[r2SCAN+rVV10] clean (110)-oriented NiAl surface, surface Al atom (bonded to 6 Ni and 3 Al, and to Cl of the adsorbate; 0.2 Å above the adsorbate-free surface's top heavy atom) beside reacted GaCl3 (split into Cl2Ga (on Al and Ni) and Cl (on Al and Ni)), coverage 1.08 per nm² (remark: other products may be lower): d_min(Al–Ni) = 2.44 Å, maximum bond distance r_max(Al–Ni) = 2.63 Å, minimum bond distance r_min(Al–Al) = 2.88 Å, maximum Al–Al bond length = 2.99 Å, distance from surface Al to the bonded Cl atom of the adsorbate = 2.42 Å